First-principles data

| Formula | Space group | System | Method | Distance from the Ga atom to its nearest neighbour, O (charge 0) [Å] | Displacement of the Ga atom from the lattice site (charge 0) [Å] |
|---|---|---|---|---|---|
| bixbyite In2O3 | Ia-3 | Ga on In's site, on the 8a site with 6 O neighbours at a mean 2.18 Å | HSE06 | 2.05 | 0.00 |